DFT results

## Co$_{4}$BC in Fdd2, No. 43
HISS results
remark: doubtful: the cell and its end members may not have kept one structure
E$_{mix}$ (ref. Co$_{2}$C and Co$_{2}$B, both Pnnm): 240.2 meV per atom